Q: What does r2SCAN+rVV10 give for the reaction Si-H* + SiH4 → Si-SiH3* + H2 on Si0.5Ge0.5(100)-(2×1), with one H on each dimer atom (1.22 nm² cell) (remark: one random arrangement of the alloy; other bonds change too)?
A: The length of the new Si-Si bond in the product is 2.33 Å.